DFT results

Q: What does DFT-r2SCAN give for tetragonal SrSc<sub>2</sub>In<sub>3</sub> in P4/mmm, No. 123?
A: The volume is 26 Å3/atom.

Task: estimate the rev-vdW-DF2 result for ZrSn₂TeSSe₄ in Cm.
Answer: volume 27 Å3/atom

Task: estimate the DFT-PBEsol result for monoclinic Cu<sub>2</sub>RuPtZn in C2, No. 5.
Answer: volume 13 Å3/atom

Q: What does DFT-PBEsol give for monoclinic Pb<sub>2</sub>Sn<sub>2</sub>MgCdSe<sub>6</sub> in C2, No. 5?
A: The volume is 25 Å3/atom.

Q: What does PET-OMAD-S (machine-learned potential) give for orthorhombic LaYCu<sub>2</sub>Hf<sub>4</sub>N<sub>8</sub> in Amm2, No. 38?
A: The volume is 12 Å3/atom.

Q: What does PET-OMat-S (machine-learned potential) give for Y2CoNi3Si2Ge2 in I212121?
A: The volume is 15 Å3/atom.

Task: estimate the DFT-r2SCAN result for triclinic Cu<sub>4</sub>Ge<sub>2</sub>Se<sub>5</sub>S in P1, No. 1.
Answer: volume 21 Å3/atom

Q: What does DFT-PBEsol give for monoclinic MgAg<sub>5</sub>Ga<sub>6</sub> in C2/m, No. 12?
A: The volume is 17 Å3/atom.